| crystal | space group | system | method | formation energy of a neutral vacancy of the highest-electronegativity element, including the random phase approximation correction [eV] |
|---|---|---|---|---|
| V3B4 | Immm, no. 71 | neutral v_B | r²SCAN with the RPA's correction | 1.64 |
| CaMg3O4 | R-3m, no. 166 | neutral V_O | r²SCAN with the RPA's correction | 7.39 |